When BaGe2 (Pnma) is calculated with r2SCAN+rVV10, the net magnetic moment μ is 0.00 μB per atom. We ran DFT (r2SCAN) on N1 Tl1 Y3 (#221) and found that its bulk modulus B0 is 93 GPa. When Hf3 La1 N4 (#194) is calculated with DFT (r2SCAN), the net magnetic moment μ is 0.00 μB per atom. When pyrochlore Mn2Sc2O7 is calculated with DFT (r2SCAN), the ρ_calc is 4.71 g cm⁻³, the energy above the convex hull of competing phases is -25 meV atom⁻¹ and the cohesive energy (E_coh) is 5.99 eV per atom. We ran r2SCAN+rVV10 on N2 Tm3 (#164) (remark: 4f levels left out) and found that its theoretical E_gap is 0.00 eV. When Bi1 O12 Y6 (#148) is calculated with DFT (r2SCAN), the maximum local magnetic moment is 0.16 μB, the magnetisation μ0M is 0.04 T, the absolute value of the spin polarization at EF is 100 % and the lowest energy among non-FM spin configurations, referenced to FM is 14 meV per magnetic atom. When a Ge1 Ni2 Sc1(10-12) slab (#194) (no spin) is calculated with DFT (r2SCAN), the surface formation energy is 1.74 J m⁻². We ran DFT (r2SCAN) on Al5 Fe1 Mn4 (#123) and found that its E_f is -0.30 eV per atom. We ran DFT (r2SCAN) on a hexagonal VSi2(11-21) slab (remark: on (11−21), with the saddle 0.08 eV below the gas) and found that its r2SCAN H2O(g) dissociative chemisorption barrier is 0.00 eV. When an Al1 Cd1 Sb1 Te1(100) slab (#31) (against: water) is calculated with r2SCAN+rVV10, the IE (semilocal DFT) is 5.26 eV and the EA (semi-local DFT) is 3.81 eV. We ran the study of a defect (r2SCAN, against HSE06's band edges) on B_i in O19 Ta7 Y1 (#188) and found that its ΔHf of the defect at EF = E_VBM + Eg/2 in its most favorable growth limit is -1.87 eV and its interstitial E_f at EF = Eg/2 (elemental chemical potential) is -2.69 eV. When CePtGe2 (Immm) is calculated with DFT (r2SCAN), the ρ_calc is 9.81 g cm⁻³, the energy above the convex hull of competing phases is -17 meV atom⁻¹, the cohesive energy (E_coh) is 5.31 eV per atom and the D(EF) is 0.52 per eV per atom.